With rev-vdW-DF2//r²SCAN+rVV10, we obtain for the etch reaction 1/2 Al2O3(s) + 3 HCl(g) + CO(g) → AlCl3(CO)(g) + 1.5 H2O(g) of bulk Al2O3 (space group R-3c) (remark: only r2SCAN+rVV10 has a lab check's verdict) an overall energy of reaction per atom etched of 0.81 eV. Calculations on the reaction Al* + 3 F* + 3 HI(g) → Al vacancy + AlI3(g) + 3 HF(g) at a top Al atom (originally bonded to 5 F) on amorphous-phase AlF3 (1.39 nm² supercell) with rev-vdW-DF2//r²SCAN+rVV10 (remark: r2SCAN+rVV10 missed its lab check on which materials etch; one site of one small amorphous model) yield an overall energy of reaction per atom etched of 4.70 eV. Calculations on the etch reaction ZrF4(s) + 4 HCl(g) → ZrCl4(g) + 4 HF(g) of bulk ZrF4 (space group C2/c) with r²SCAN+rVV10 yield an overall energy of reaction per atom etched of 3.38 eV.